Simulation summary

Task: estimate the DFT-r2SCAN result for BaAu2In2 (C2/m).
Answer: electric field gradient Vzz at Ba -6.87 ×10²¹ V/m², η of the EFG at Ba 0.24, Ba quadrupolar coupling magnitude 39.2 MHz, maximum barium nuclear quadrupole resonance (NQR) frequency 19.8 MHz, electric field gradient Vzz at In 3.31 ×10²¹ V/m² and η of the EFG at In 0.35